DFT results

r2SCAN+D3(BJ)-ATM gives Mg2ZrS2O2 [Cm] a reciprocal of the direction-averaged inverse hole effective mass of 0.711 m_0.
HSE03 gives Ti4Mo [I4/m] a N(E) within ~0.2 eV of EF of 1.213 states/eV per atom.
optPBE-vdW predicts that w-boron nitride (shear strain of +3.38% between the [1-100] and [11-20] directions) has a minimum optical phonon frequency ω_min at the Γ point (imaginary modes negative) of 472.0 1/cm.
r2SCAN+D3(BJ)-ATM predicts that Ca3Nb2O8 [C2/m] (remark: doubtful) has a reciprocal of the direction-averaged inverse hole effective mass of 2.498 m_0.
HSEsol gives Sc3RuAg2 [P4/mmm] a minimum optical phonon frequency ω_min at the Γ point (imaginary modes negative) of 79.63 1/cm.
RS-DDH gives Ga2AlPAs2 [P3m1] (ε_biax = +0.75% in the (0001) plane) a calculated direct band gap of 1.653 eV.
PET-OMat-S (machine-learned potential) gives Sc3AgIn2 [P4/mmm] an average volume per atom of 21.9 Å3/atom.
HSE06 hybrid DFT predicts that Li2BaGeSe2S2 [Fmm2] has a crystal density of 3.838 g/cm^3, a mean nearest-neighbor separation of 2.470 angstrom, an a of 9.482 angstrom, a lattice parameter b of 9.802 angstrom, a c-axis length of 8.303 angstrom and a ⟨d⟩ from the Ba site to its 8 NNs of 3.313 angstrom.